Computed values

We ran ωB97M-V/SMD//B3LYP-D4 on the NH3-promoted aqueous-phase hydrolysis of the Si-O linkage in the SiF3-OSiH3 cluster representing SiO2 (3 further explicit waters, etchant at 1 mol/L, associative path) (remark: this method missed its lab check) and found that its activation free energy at 25 °C (largest rise from the reactants or any earlier minimum) is 59.7 kJ/mol and its log10 of the Eyring rate constant per bond (s⁻¹) at 25 °C and 1 M etchant is 2.3.

When the (V_O–Cl_O) defect complex in baddeleyite (O2Zr) (charge -2, spin 1/2, on the O site with 4 Zr at a mean 2.21 Å and the O site with 3 Zr at a mean 2.09 Å, about C1 symmetry, nucleus: Zr with 6 O at 2.08 to 2.28 Å, 3.28 Å from the atom with the most spin) is calculated with PBEsol on HSE06 geometries (remark: not checked against measurements), the ⁹¹Zr quadrupole coupling constant CQ is 17.8 MHz.